Simulation summary

amorphous InGaZnO_x (In/Ga/Zn molar ratio 1/2/1), In atom (bonded to 6 O; 3.01 Å from the defect) at interstitial H (charge +1; as a hydroxyl; nearest metals Ga at 2.5 Å, Ga at 2.5 Å, Zn at 2.9 Å, In at 3.0 Å and In at 4.0 Å) by r²SCAN (remark: such values missed their lab check, which had only other elements; a learned potential made the glass; includes a lasting rearrangement of the glass) -> ¹¹⁵In NQCC (C_Q) 217 MHz, asymmetry parameter η of the electric field gradient tensor 0.73
amorphous La2Si2O7, reaction La-O + NH3 → La-NH2 + H-O of one molecule with one La-O bond, at one 2.68 Å bond picked as typical, with the attacked La bonded to 7 O, and the leaving O to 1 Si and 3 La at angles of 88°, 102° and 105° to the bond by PBE0-D3(BJ) on r2SCAN+rVV10 geometries (remark: barely checked against measurements; a learned potential made the glass; other bonds change too; probably about 0.2 eV too low, to judge by coupled cluster on molecules; the search is unsure in glasses with a metal; includes a lasting rearrangement of the glass; a higher saddle may lie on the way) -> ETS (vs. free gas + empty glass) 1.76 eV
hydroxylated bixbyite Y2O3(111), with 3.1 bridging OH per nm², band of the bend of OH bonded to three Y (the higher in wavenumber of 2 such; 2 modes per cell) at the reacting site before the step O-H* + MoO2Cl2 → O-MoO2Cl* + HCl, 1.9 nm² cell by rev-vdW-DF2 (remark: such values missed their lab check in r2SCAN+rVV10) -> harmonic band position averaged over modes with intensities as weights 561 cm^-1
zincblende gallium arsenide (F-43m, #216), oxygen–boron complex (O_As–B_Ga), charge +1, Cs symmetry, local vibrational mode: the 3rd highest of 4 by HSE06 at r2SCAN's lattice (remark: the structure may be metastable in r2SCAN) -> harmonic vibrational frequency (64-site supercell, single k-point) 469 cm^-1
gas-phase dissociation WOCl4(thf)⁻ → WCl4(thf) + O⁻, thf: tetrahydrofuran by ωB97M-V//ωB97X-D3(BJ) (remark: not checked against measurements) -> dissociation energy (T = 0 K) 7.61 eV
β-Si3N4(0001) with 6.0 NH2 and 6.0 NH per nm², reaction N-AlMe(NH2)* + NH3 → N-Al(NH2)2* + CH4 (co-reactant's ligand exchange; following N-H* + AlMe3 → N-AlMe2* + CH4 and then N-AlMe2* + NH3 → N-AlMe(NH2)* + CH4; the grafted Al is bonded to one N and two NH2 of the surface), 1.50 nm² cell by r2SCAN+rVV10 (remark: this method missed its lab check on barriers) -> intrinsic activation energy (adsorbed state to transition state) 1.53 eV, transition-state energy relative to the separated reactants 1.10 eV, reverse activation energy from an intermediate 2.28 eV
SiF3-CH2F cluster (modelling a low-k film, as deposited or after a plasma) undergoing Si-C bond cleavage by F⁻ in water, 3 additional explicit water molecules, 1 M etchant, associative mechanism by ωB97M-V/SMD//B3LYP-D4 (remark: this method missed its lab check) -> gas-phase electronic contribution to the activation free energy at 25 °C 157.9 kJ/mol, solvation contribution to the Gibbs free energy of activation (implicit solvent, 25 °C) -33.8 kJ/mol, vibrational zero-point term in the activation Gibbs energy at T = 25 °C -9.3 kJ/mol, thermal enthalpy component of the free energy barrier at 25 °C -4.1 kJ/mol, −TΔS‡ at 25 °C 8.9 kJ/mol
aqueous reaction of HF2⁻ and NH4⁺ with Si(OH)3-NHSi(OH)3 (a model cluster for Si3N4) that breaks the Si–N bond, 3 more waters included explicitly, 1 mol dm⁻³ etchant with its components already associated, proceeds associatively by ωB97M-V/C-PCM//B3LYP-D4 (remark: this method missed its lab check) -> reactant-complex free energy at 25 °C, referenced to the free reactants 1.3 kJ/mol, relative Gibbs energy of TS1 (Si-F formation, 25 °C, separated reactants taken as zero) 57.5 kJ/mol, G(first intermediate, adduct) − G(separated reactants) at 25 °C 22.8 kJ/mol, ΔG(separated reactants → TS2) at 25 °C (H transfer) 46.5 kJ/mol, free energy of intermediate 2 (an adduct) with respect to the isolated reactants at 25 °C -7.5 kJ/mol, TS3 free energy vs. free reactants (Si-N bond rupture, 25 °C) -4.2 kJ/mol
interstitial Be atom in organosilicate glass (SiCOH) with 25% CH2 bridges, charge state +2, EF at midgap, averaged over the lowest-energy site of each cell by HSE06 on r2SCAN geometries (remark: not checked against measurements; the glass is a bond-switching model) -> solution energy relative to an isolated Be atom -1.91 eV
CH3-precovered Ru(0001) (5.9 CH3 per nm²) with adsorbed CH3CHOH, surface cell area 1.02 nm² by rev-vdW-DF2 -> shortest C-Ru distance (adsorbate C, surface Ru) 2.16 Å, shortest O-Ru distance (adsorbate O, surface Ru) 2.21 Å, d_max(C-H) within the adsorbate 1.11 Å, C–C bond distance in the adsorbate 1.52 Å, C–O bond distance in the adsorbate 1.50 Å, O–H bond distance in the adsorbate 0.98 Å
amorphous Ga-Zn-O with Ga:Zn = 1:1, O atom (bonded to 3 Ga; 2.90 Å from the defect) at an O vacancy (charge +2; the missing O was bonded to 2 Ga and 1 Zn; nearest metals Zn at 2.0 Å, Ga at 2.2 Å, Ga at 2.9 Å, Zn at 3.3 Å and Ga at 3.5 Å) by HSE06 on r2SCAN geometries (remark: such values missed their lab check; a learned potential made the glass) -> ¹⁷O C_Q 6.50 MHz
gaseous MnO2F, name: fluorodioxomanganese by binary-encounter-Bethe (BEB) theory on Hartree-Fock orbitals with an ωB97M-V threshold (remark: not checked against measurements; its ionization threshold is unsure; Hartree-Fock's electronic state differs from DFT's, so it's rougher; a ground state's spin is unsure) -> total electron ionization cross section at 15 eV 0.108 Å²
cubic ordered Ga0.875Al0.125As (F-43m, #216), scandium at the aluminum position (Sc_Al), atomically ordered alloy, each species in equilibrium with its pure elemental phase by r2SCAN with HSE06 band edges (remark: not checked against measurements) -> ΔHf (EF = E_VBM + Eg/2) -0.30 eV, favored charge state for the Fermi level at the gap center 0.00 e
amorphous In-Zn-O with In:Zn = 5:1, In atom (bonded to 6 O at 2.17 to 2.33 Å), pristine, quenched model 6 by LAK on r2SCAN geometries (remark: such values missed their lab check, which had only other elements; a learned potential made the glass) -> ¹¹⁵In NQCC (C_Q) 178 MHz
tetrakis(dimethylamido)hafnium(IV) on the bare (0001) face of rhenium, associative (non-dissociative) adsorption at 0.95 nm⁻² by vdW-DF2 -> shortest adsorbate–surface N–Re distance 2.47 Å
amorphous SiO2 with 4.1 OH groups/nm², C atom (in a molecule with no bond to the surface; bonded to 2 H and 2 C; one of 2 alike) of intact adsorbed BuPO3H2, surface coverage 0.69 nm⁻² by HSE06 ΔSCF on r2SCAN+rVV10 geometries (remark: not checked against measurements; one small patch, and a learned potential made the glass; the surface is metastable, as it has a lower form) -> core-level C 1s binding-energy shift (relative to C bonded to 2 H and 2 C in gaseous BuPO3H2, a mean over 2 such atoms) -0.77 eV
monoclinic ZrO2 (P21/c), Os on Zr's site, charge 0, spin 1, about C1 symmetry, nucleus: Zr with 7 O at 2.04 to 2.31 Å, 3.41 Å from the atom with the most spin by DD-PBE0 on HSE06 geometries (remark: not checked against measurements) -> CQ(⁹¹Zr) -26.8 MHz
F-43m BAs with [Be_B] = 2.3×10²¹ cm⁻³ (6.25% of B sites), periodically doped with neutral impurities, r2SCAN cell parameters from before doping, excluding SOC by HSE06 on r2SCAN geometries (remark: this method missed its lab check) -> optical effective mass of holes m*_opt 0.379 m_0, unscreened plasma frequency 2.88 eV
diamond cubic silicon, antimony–gold complex (Sb_Si–Au_Si), charge +1, spin 1/2, about Cs symmetry, nucleus: Si with 4 Si at 2.35 to 2.37 Å, 6.07 Å from the atom with the most spin, mean of 2 alike by PBEsol on HSE06 geometries (remark: the ground state is unsure) -> atomic spin population (Voronoi partitioning) 0.032 electrons
amorphous In-Ga-Zn oxide (In:Ga:Zn = 3:1:2), O atom (bonded to 2 In and 1 Ga; 3.79 Å from the defect) at interstitial H (charge -1; as a hydroxyl; nearest metals Zn at 2.4 Å, Zn at 2.5 Å, Ga at 2.9 Å, Ga at 3.2 Å and In at 3.3 Å) by LAK on r2SCAN geometries (remark: such values missed their lab check; a learned potential made the glass; it may ionize in a larger cell; metals trap two of the electrons, and in HSE06 such forms are almost never as stable as charge +1; includes a lasting rearrangement of the glass) -> ¹⁷O C_Q 3.10 MHz
SiH3N(CH3)2(ads) → N(CH3)2(ads) + SiH3(ads) on Si-terminated WSi2(112) (tetragonal phase) precovered with 4.8×10¹⁴ CH3 per cm², surface cell area 1.24 nm² by harmonic transition-state theory on RPBE//rev-vdW-DF2 (remark: the layer rearranges into a higher form than its reference, and a lower one may exist; may be too fast, as any rise to the separated fragments isn't counted) -> log10 of the reactive sticking coefficient at 300 °C, neglecting site blocking by the layer -29.4
amorphous InGaZnO4 with 6.9 OH per nm², band of the O-H stretch of weakly hydrogen-bonded OH bonded to Ga and W (one mode per cell) at the reacting site after the step O-H* + WF6 → O-WF5* + HF, 1.2 nm² cell by GGA-PBEsol (remark: one small patch, and a learned potential made the glass; the product may have lower forms) -> ⟨d⟩ of the stretching bonds 0.983 Å
4H-SiC (P63mc), Al on Si's site next to B on C's site, 4H polytype, charge +1, spin 1/2, on the hexagonal site of Si and the quasi-cubic site of C, about Cs symmetry by DD-PBE0 on HSE06 geometries (remark: this charge is never the stable one; probably depends on the cell's size) -> total aluminum spin population 0.00 electrons, total boron spin population 0.15 electrons, total carbon spin population 0.75 electrons, total silicon spin population 0.10 electrons
reconstructed OH-terminated a-Al2O3 surface, recoil ejection of Al from the surface, single recoil event of 20.33 eV, Al knocked outward at 0° to the surface normal, starting 3.04 Å below the highest atom, 4 Al-O bonds to the substrate, 1.11 nm² supercell at 0 K by r2SCAN molecular dynamics (remark: a learned potential made the glass) -> local magnetic moment in the atomic spheres of the Al at 42.95 fs 0.00 μ_B, local magnetic moment in the atomic spheres of the Al at 53.45 fs 0.00 μ_B, local magnetic moment in the atomic spheres of the Al at 64.81 fs 0.01 μ_B, local magnetic moment in the atomic spheres of the Al at 78.26 fs 0.04 μ_B
second intermediate in the aqueous cleavage of the Si-N bond of Si(NH2)2(OH)-N(SiH3)2 (a cluster model of silicon nitride) by HO2⁻ (keeping its O-O bond), 3 further explicit waters, etchant at 1 mol/L, associative path; at this point: adduct by ωB97M-V/SMD//B3LYP-D4 -> Wiberg bond index of the Si–N bond to the leaving group 0.35, central Si atomic charge (IAO) 1.73 e, leaving-nitrogen IAO charge -1.15 e
amorphous Ta2O5 between TiN(001) electrodes with 5.2 more O per nm², O atom (bonded to 2 Ta at 1.90 to 2.05 Å with an angle of 130°; 1.8 Å from the defect's centre; 3.2 Å into the amorphous Ta2O5 from the electrode's outer plane) at an O vacancy (1.9 Å into the amorphous Ta2O5 from the electrode's outer plane) in a stack by PBEsol ΔSCF on r2SCAN geometries (remark: atoms' shifts narrowly missed their lab check; one small model of the interface; a lower structure may be missing) -> O 1s binding energy shift with respect to the same atom without the defect 0.45 eV, O 1s chemical shift due to initial-state effects, relative to the same atom in the defect-free system 0.38 eV, contribution of final-state screening to the oxygen 1s XPS shift compared with the same atom without the defect 0.07 eV
cubic OsAl (Pm-3m, #221), vacancy-assisted copper migration, Al-substitutional, in a pair with V_Al, rich limits at Δμi = 0 or zero vacancy formation energy, whichever is reached first, without other compounds by optB86b-vdW on r2SCAN geometries (remark: the same calculation in r2SCAN missed its lab check; an upper bound; a lower path may be missing; diffusion in real samples may be far faster) -> Q with thermal equilibrium vacancies (Os-rich limit) 5.15 eV, Q with thermal equilibrium vacancies (Al-rich limit) 5.88 eV
SiCl4* on NbSi2(10-12) (Si-terminated) with 6.5 Br per nm² pre-adsorbed, surface cell area 1.53 nm² by r2SCAN+rVV10//rev-vdW-DF2 (remark: the same calculation in rev-vdW-DF2 missed its lab check on clean surfaces; the surface itself rearranges) -> adsorption energy E_ads (negative = bound) -0.38 eV, ΔE_ads relative to the clean surface (positive = weaker adsorption) 0.03 eV
amorphous Ga-Zn-O with Ga:Zn = 5:1, Ga atom (bonded to 4 O; 3.25 Å from the defect) at interstitial H (charge -1; as a hydroxyl; nearest metals Ga at 2.5 Å, Ga at 2.5 Å, Ga at 2.5 Å, Zn at 2.6 Å and Ga at 3.2 Å) by HSE06 on r2SCAN geometries (remark: such values missed their lab check; a learned potential made the glass; metals trap two of the electrons) -> ⁷¹Ga quadrupolar coupling constant C_Q -19.6 MHz
GaP (F-43m), in shear on (111) along [-1-12], other stresses relaxed by r²SCAN -> relative volume change at 35% shear strain 0.4 %
fluorinated monoclinic HfO2(-111) surface (18.3 F/nm²), Co atom (bonded to 5 C and Co; one of 2 alike) of intact adsorbed dicobalt hexacarbonyl tert-butylacetylene, surface coverage 0.76 nm⁻² by r2SCAN+rVV10 (remark: the surface is metastable, as it has a lower form; a bond of the surface opens) -> minimum Co–C bond length 1.75 Å, d_max(Co–C) 1.96 Å, cobalt–cobalt bond length 2.43 Å, z − z(top heavy atom of the adsorbate-free surface) 3.3 Å
aqueous Ga–P oxidation reaction between H2O2 and the Ga(OH)2(H2O)–PH2 molecular cluster model of GaP, 1 additional explicit water molecule(s), etchant 1 mol/L, stepwise oxidation by PBE0-D3(BJ)/SMD//B3LYP-D4 (remark: this method missed its lab check; the change with temperature is unreliable; B3LYP-D4 and ωB97M-V disagree, so the saddle may be misplaced; the metal has fewer neighbors than in many solids, so may react far more easily than its film; the metal may hold too few waters; ωB97M-V's barriers on metals are below measured ones) -> lg(k/s⁻¹) per bond from Eyring theory at 80 °C and c(etchant) = 1 mol/L -0.9